Simulation summary

YSc2Au3 (space group P4/mmm)
functional: PBEsol
volume: 20.0 Å³/atom

orthorhombic calcium tetraborate (CaB₄O₇) (space group No. 63)
functional: PBEsol
volume: 8.3 Å³/atom